ωB97M-V/C-PCM//B3LYP-D4 predicts that Si–N bond cleavage by aqueous OH⁻ in the silicon nitride cluster model Si(NH2)2(OH)-NHSiH3 (6 additional explicit H₂O, etchant at 1 mol L⁻¹, associative reaction path) (remark: this method missed its lab check; the change with temperature is unreliable; ωB97M-V's Si-N barriers are far below those from measured etch rates) has a log10 of the pseudo-first-order Eyring rate constant per bond in s⁻¹ at 80 °C and 1 mol/L etchant of 2.4.
DD-RSH-CAM predicts that a Mn_i center in zinc blende gallium(III) phosphide (remark: a lower state may be missing; this method missed its lab check) has a max. stable charge state q of 2 e and a lowest stable net charge of 0.00 e.
r2SCAN predicts that an In atom (bonded to 5 O; to 6 O without the defect; 2.62 Å from the defect) at an O vacancy (charge +2; the missing O was bonded to 1 In, 1 Ga and 2 Zn; nearest metals Zn at 2.2 Å, Ga at 2.3 Å, Zn at 2.4 Å, In at 2.6 Å and Zn at 3.4 Å) in amorphous indium gallium zinc oxide with an atomic ratio of In:Ga:Zn = 2:1:3 (remark: not checked against measurements; a learned potential made the glass; without the cell's charged background, about 0.2 eV higher per unit of positive charge; with the core hole its sign may differ) has an initial-state contribution to the In 1s binding energy shift from the average over In atoms in the defect-free film of 0.40 eV and an initial-state In 1s core-level binding energy shift relative to the same atom in the defect-free structure of 0.27 eV.
HSE06 on r2SCAN geometries predicts that an O atom (bonded to 1 In, 1 Ga and 1 Zn; 2.60 Å from the defect) at an O vacancy with one H 2.4 Å away (charge -1; as H on metal; the missing O was bonded to 1 Ga and 2 Zn; the metals nearest to the vacant site are Zn at 1.5 Å, Ga at 1.6 Å, Zn at 1.6 Å, Zn at 3.5 Å and Ga at 3.6 Å) in a-InGaZnO4 (low density, 5.24 g/cc) (remark: such values missed their lab check; a learned potential made the glass; metals trap two of the electrons, and in HSE06 such forms are almost never as stable as charge +1) has a ¹⁷O quadrupole coupling constant (C_Q) of 5.21 MHz.
DD-PBE0 predicts that chlorine substituting for oxygen in amorphous gallium zinc oxide with Ga:Zn = 5:1 (remark: a learned potential made the glass; not checked against measurements) has a width (standard deviation) of the distribution over sites of V_O filling energies (from half a molecule of Cl2, charge going from 0 to +1, EF = E_CBM) of 0.68 eV.
PBEsol on HSE06 geometries gives Hf on Si's site next to Mg on Si's site in β-Si3N4 (space group P63/m) (charge -1, spin 1/2, about Cs symmetry, nucleus: Si with 4 N at 1.73 to 1.75 Å, 3.23 Å from the atom with the most spin, mean of 2 alike) a N↑ − N↓ in the atom's Voronoi cell of 0.001 electrons.
harmonic transition-state theory on r2SCAN+rVV10//rev-vdW-DF2 predicts that the surface reaction TaCl5(a) → TaCl4(a) + Cl(a) on the Al termination of Al3Ta(110) in the presence of 17.2 preadsorbed Al atoms per nm² (slab area 1.4 × 10⁻¹⁴ cm² per cell) (remark: the same calculation in rev-vdW-DF2 missed its lab check on clean surfaces' barriers; an adsorbed state may be short-lived; no saddle was found on the path; may be too fast, as any rise to the separated fragments isn't counted) has a log₁₀ of the forward rate constant kf (s⁻¹) at 200 °C of 11.3, a log₁₀ of the forward rate constant kf (s⁻¹) at 300 °C of 11.7 and a log₁₀ of the forward rate constant kf (s⁻¹) at 400 °C of 12.0.
RPBE//r2SCAN+rVV10 gives the reaction As (second layer) + Si (top layer) → As (top layer) + Si (second layer) (direct exchange between the top two layers; the two bonded atoms swap places directly, with no adatom or vacancy to help) on clean Si(001)-2×1, strained by −3.0% in its plane (2.22 nm² cell) (remark: not checked against measurements; a bare dimer is flat rather than buckled in some state) an activation energy (largest minimum-to-saddle rise) of 0.87 eV and a reverse barrier (largest rise from a minimum to a saddle) of 1.82 eV.
r2SCAN+rVV10 predicts that an O atom (in C5H7CuO2; bonded to C and Cu, and to W of the surface) of the adsorbed product of the step Cu(acac)2 → Cu(acac)* + acac* on clean (110) surface of tungsten (coverage 0.88 × 10¹⁴ cm⁻²) (remark: the product may have lower forms) has an oxygen–carbon bond length of 1.44 Å, an oxygen–copper bond length of 2.00 Å, an O–W(surf) bond length of 2.01 Å and a height relative to the topmost heavy atom of the surface before adsorption of 2.0 Å.
a collision-limit estimate on ωB97M-V//PBE0-D3(BJ) predicts that the gas-phase reaction [CaMe2]2 → 2 CaMe2 (remark: not checked against measurements) has a log₁₀ of the upper-bound high-pressure-limit rate coefficient in s⁻¹ at 200 °C of -3.2, a log₁₀ of the upper-bound high-pressure-limit rate coefficient in s⁻¹ at 300 °C of 0.7 and a log₁₀ of the upper-bound high-pressure-limit rate coefficient in s⁻¹ at 400 °C of 3.5.
RPBE//rev-vdW-DF2 gives Al(hfac)I2 adsorbed on Al/Cu-terminated θ-CuAl2(101) (hfac: hexafluoroacetylacetonate) (remark: the same calculation in rev-vdW-DF2 missed its lab check; some starts fell apart, so it may be short-lived) a binding energy to the surface (negative if bound) of 0.12 eV and an energy of formation with respect to Al(s), HI(g), H2O(g), CH4(g), HF(g) and H2(g) of 8.10 eV.
ωB97X-D3(BJ) predicts that the transition state of the gas-phase protolysis Nb((CH3)3CN)(N(CH3)2)3 + N2H4 → Nb((CH3)3CN)(N(CH3)2)2(NH2NH) + HN(CH3)2 (on the singlet potential energy surface) has a length of the forming H–N bond of 1.40 Å and a Mayer bond order of the incipient H···N bond of 0.34.
PBEsol ΔSCF on r2SCAN geometries predicts that the (Al_Si–H_i) defect complex in 4H-silicon carbide (4H polytype, charge 0, on the Si site with 4 C at 1.88 to 1.89 Å, atom: C with 1 H at 1.10 Å and 3 Si at 1.88 to 1.89 Å, 1.1 Å from the defect) (remark: such values missed their lab check; it made C-H's shift too negative) has a ΔEB(C 1s) relative to the same site in the perfect lattice of 0.56 eV and a C 1s core-level binding energy shift relative to the average over C sites in the perfect crystal of 0.59 eV.
r2SCAN gives an O atom (bonded to 2 Ga and 1 Zn; 3.69 Å from the defect) at interstitial H (charge -1; as H on metal; nearest metals Zn at 1.6 Å, Ga at 1.8 Å, Ga at 2.4 Å, Ga at 2.8 Å and Ga at 2.9 Å) in amorphous indium gallium zinc oxide with an atomic ratio of In:Ga:Zn = 1:4:1 (remark: such values missed their lab check; a learned potential made the glass; usually not the lowest form at this charge; includes a lasting rearrangement of the glass) a ¹⁷O quadrupole coupling constant (C_Q) of 4.97 MHz and an asymmetry parameter of the nuclear quadrupole interaction of 0.37.
CCSD(T) with measured sublimation enthalpies and rev-vdW-DF2's formation energy of the solid gives the reaction TiCl4(g) + 8 SiH2I2(g) → TiSi2(s) + 4 SiI4(g) + 2 SiCl2(g) + 8 H2(g) a ΔH_rxn(298 K) of 2.03 eV.
r2SCAN ΔSCF gives the (Be_Al–C_N) defect complex in wurtzite aluminum nitride (charge 0, atom: Be with 3 N at 1.72 Å, part of the defect) (remark: such values missed their lab check, which had only other elements) a ΔEB(Be 1s) relative to Be_Al (q = -1) of 0.92 eV.